Simulation summary

clean Ir(111), Si atom (in SiH; bonded to H, and to 3 Ir of the surface) of reacted SiH2I2 (split into SiH (on Ir), H (on Ir) and 2 × I (on Ir)), adsorbed at an areal density of 0.98/nm²
functional: PBEsol ΔSCF on r2SCAN+rVV10 geometries
remark: not checked against measurements; other products may be lower
core-level Si 2p3/2 binding-energy shift (relative to Si bonded to 2 H and 2 I in gaseous SiH2I2, after adding the adsorbate-free surface's work function): -2.63 eV

F-terminated amorphous Al2O3 (7.2 F nm⁻²), Si atom (bonded to 3 C and Cl) of intact adsorbed SiMe3Cl, adsorbed at an areal density of 0.90/nm²
functional: HSE06 ΔSCF on r2SCAN+rVV10 geometries
remark: not checked against measurements; one small patch, and a learned potential made the glass; the surface is metastable, as it has a lower form
core-level Si 2p3/2 binding-energy shift (relative to Si bonded to 3 C and Cl in gaseous SiMe3Cl): 0.76 eV